compound	symmetry	case	theory	remark	result
orthorhombic LaYTe2O2	Aea2, no. 41	-	SevenNet-0 (machine-learned potential)	-	formation energy from the elements -2.42 eV per atom
Sc6CuTe2	P-62m	-	r²SCAN	-	lattice constant a 7.769 Å; lattice parameter c 3.776 Å; mass density 4.951 g cm⁻³; average nearest-neighbour interatomic distance 2.868 Å; avg. distance from Te to its 9 NNs 3.031 Å
ZrGaSe	P4/nmm	S substituting for Se, 1 in 8	r²SCAN	-	near-Fermi-level density of states (DOS, window half-width ≈ 0.4 eV) 0.458 states/eV per atom
tetragonal La2Ni4P3	I-4m2, no. 119	neutral native La interstitial (La_i), 36-atom host supercell, chemical potentials taken from the elemental phases	r²SCAN	-	E_f 2.10 eV
Zr2Ge	-	(101) film, about 10 Å thick	GGA-PBEsol	-	near-Fermi-level density of states (DOS, window half-width ≈ 0.2 eV) 0.805 states/eV per atom
monoclinic W3Si5C8	Pm, no. 6	neutral W vacancy (VW) (site 1 of 3), 64-atom host supercell, chemical potentials taken from the elemental phases	HSE06	doubtful: it includes the strain energy of another functional's geometry	E_f 1.36 eV
Ruddlesden-Popper Sr2TiO4	-	Mo-on-Ti substitution (MoTi), 1 of 5 replaced	r²SCAN	-	lattice constant a 3.910 Å; lattice parameter c 12.57 Å; ⟨d⟩ from the doped site to its 6 NNs 1.990 Å; relative change in volume per atom 0.989 %
orthorhombic W3Mo2Ni	Amm2, no. 38	-	EAM (force field)	-	K_0 245 GPa